DFT results

r2SCAN gives TmPtIn (P6̄2m) a wavelength (dip in reflectance) of 690 nm and a reflectance (dip in reflectance) of 44 %.
r2SCAN gives MgZn₄Al (Immm) a wavelength (dip in reflectance) of 710 nm and a reflectance (dip in reflectance) of 80 %.
r2SCAN predicts that ScPt₂In (Fm3̄m) has a wavelength (dip in reflectance) of 480 nm and a reflectance (dip in reflectance) of 29 %.
r2SCAN gives ScMg₂Au₂Zn₂ (R3̄m) a wavelength (dip in reflectance) of 430 nm and a reflectance (dip in reflectance) of 43 %.
r2SCAN predicts that Y₃Mg₃Pd₂Pt (P6̄2m) has a wavelength (dip in reflectance) of 400 nm and a reflectance (dip in reflectance) of 38 %.
r2SCAN predicts that Y₃ScZn₈ (R3m) has a wavelength (dip in reflectance) of 430 nm and a reflectance (dip in reflectance) of 37 %.
r2SCAN gives SrMg₂Ag₄Zn (R3̄m) a wavelength (dip in reflectance) of 530 nm and a reflectance (dip in reflectance) of 62 %.
r2SCAN predicts that Ru2Ir (Pnma) has a wavelength (dip in reflectance) of 670 nm and a reflectance (dip in reflectance) of 64 %.